triclinic Fe₃YBa₄O₁₂ [P1̄] by HSE → sizes of the largest moments within atomic spheres (Fe) 3.16 μB, sizes of the largest moments within atomic spheres (O) 0.21 μB
Sr7CaMnFe7O24 [R3m] by HSE → sizes of the largest moments within atomic spheres (Fe) 3.61 μB, sizes of the largest moments within atomic spheres (Mn) 2.86 μB
cubic InCa₃Cs₄Cl₁₂ [Im3̄m] by HSE → sizes of the largest moments within atomic spheres (In) 0.33 μB
orthorhombic MnAs₃O₉ [C222₁] by HSE → sizes of the largest moments within atomic spheres (Mn) 3.42 μB
trigonal NbRbCsF₆ [P3̄1c] by HSE → sizes of the largest moments within atomic spheres (Nb) 0.49 μB
trigonal VPuInCl₆ [P3̄1c] by HSE → sizes of the largest moments within atomic spheres (Pu) 4.72 μB, sizes of the largest moments within atomic spheres (V) 2.50 μB
orthorhombic KVO₅P [P2₁2₁2₁] by HSE → sizes of the largest moments within atomic spheres (V) 0.71 μB
monoclinic VNb₃Mn₂O₁₂ [Pc] by HSE → sizes of the largest moments within atomic spheres (Mn) 4.20 μB, sizes of the largest moments within atomic spheres (V) 0.14 μB
orthorhombic SnRhZnS₄ [Imma] by HSE → sizes of the largest moments within atomic spheres (Rh) 0.46 μB
CuNiCrO4 [Imma] by HSE → sizes of the largest moments within atomic spheres (Cr) 2.32 μB, sizes of the largest moments within atomic spheres (Ni) 1.25 μB, sizes of the largest moments within atomic spheres (Cu) 0.76 μB, sizes of the largest moments within atomic spheres (O) 0.16 μB
monoclinic WO₅As [C2/c] by HSE → sizes of the largest moments within atomic spheres (W) 0.41 μB
monoclinic Ti₅Mn₃O₁₆ [Cm] by HSE → sizes of the largest moments within atomic spheres (Mn) 2.65 μB
triclinic SnCr₂KO₈ [P1] by HSE → sizes of the largest moments within atomic spheres (Cr) 0.74 μB
monoclinic ZnCuP₂O₇ [C2] by HSE → sizes of the largest moments within atomic spheres (Cu) 0.80 μB
trigonal ScNiRbCl₆ [P312] by HSE → sizes of the largest moments within atomic spheres (Ni) 1.70 μB
AgCuF3 [P21/c] by HSE → sizes of the largest moments within atomic spheres (Cu) 0.81 μB
trigonal Mn₂TlRbBr₈ [P3̄] by HSE → sizes of the largest moments within atomic spheres (Mn) 4.36 μB
orthorhombic IrPb₂KO₆ [Pnnm] by HSE → sizes of the largest moments within atomic spheres (Ir) 0.69 μB, sizes of the largest moments within atomic spheres (O) 0.11 μB
tetragonal UK₂CsF₈ [I4/mmm] by HSE → sizes of the largest moments within atomic spheres (U) 0.88 μB
monoclinic CaMnP₂O₈ [C2/m] by HSE → sizes of the largest moments within atomic spheres (Mn) 2.57 μB
monoclinic AgCl₂ [C2/m] by HSE → sizes of the largest moments within atomic spheres (Ag) 0.41 μB, sizes of the largest moments within atomic spheres (Cl) 0.24 μB
orthorhombic VMnO₄ [Cmcm] by HSE → sizes of the largest moments within atomic spheres (Mn) 3.28 μB
black dioptase (CuSiO3) [R-3] by HSE → sizes of the largest moments within atomic spheres (Cu) 0.75 μB
tetragonal CoCuF₄ [I4/mcm] by HSE → sizes of the largest moments within atomic spheres (Co) 2.73 μB, sizes of the largest moments within atomic spheres (Cu) 0.82 μB